Calculated properties

Q: What does scalar-relativistic r2SCAN give for an isolated pair of neutral Zn and Ta atoms (lowest electronic state found)?
A: The energy gap between the two lowest electronic configurations found at 1.8 Å is 0.28 eV, the energy gap between the two lowest electronic configurations found at 2 Å is 0.03 eV, the energy gap between the two lowest electronic configurations found at 2.2 Å is 0.10 eV, the energy gap between the two lowest electronic configurations found at 2.4 Å is 0.13 eV and the energy gap between the two lowest electronic configurations found at 2.6 Å is 0.13 eV.

Q: What does HSE06 ΔSCF on r2SCAN+rVV10 geometries give for amorphous Al2O3 with 7.2 OH per nm² (remark: one small patch, and a learned potential made the glass; the surface is metastable, as it has a lower form)?
A: The interior O 1s BE (depth ≈ 5 Å, vs. E_vac, one-point calibration to experiment) is 535.99 eV.

Task: estimate the r2SCAN ΔSCF on r2SCAN+rVV10 geometries result for a Hf atom (in Cl3Hf; bonded to 3 Cl, and to 3 O of the surface) of the adsorbed product of the step O-H* + HfCl4 → O-HfCl3* + HCl on hydroxylated hexagonal La2O3(0001), with 10.0 OH per nm² (coverage 0.83 per nm²) (remark: its lab check passed, but had no case like this; one of several forms of this termination; the surface is metastable, as it has a lower form; its calibration, in a metal, may not carry over; the product may have lower forms; a little less sure, as it converged slowly; less sure for a transition metal in a compound).
Answer: hafnium 4f7/2 ionisation energy referred to the adsorbate-free surface's vacuum level after calibration against a single measured line 20.24 eV

Task: estimate the r2SCAN+rVV10//rev-vdW-DF2 result for Rh(cyclo[C(CHCH3)CHCHCHCH])(chd) adsorbed on Rh(111) (chd: 1,3-cyclohexadiene) (remark: the same calculation in rev-vdW-DF2 missed its lab check; the slab's lower magnetic state isn't used).
Answer: formation energy relative to Rh(s), CH4(g) and H2(g) 11.69 eV